DFT results

According to GGA-PBEsol, Y2NiAl4Ge2 (I4/mmm) (-3.6% biaxial strain in the (110) plane, other dimensions held) (remark: doubtful) has a mean density of states in a window of roughly ±0.2 eV centred on E$_{F}$ of 0.325 states/eV per atom. According to r²SCAN, La6BiSbO6 (Cm) has an a of 13.90 angstrom, a lattice parameter b of 4.143 angstrom, a length of lattice vector c of 12.38 angstrom, a ρ$_{calc}$ of 6.696 g cm⁻³, an average nearest-neighbor distance ⟨d$_{NN}$⟩ of 2.500 angstrom and a conventional unit cell angle β of 118.7 deg.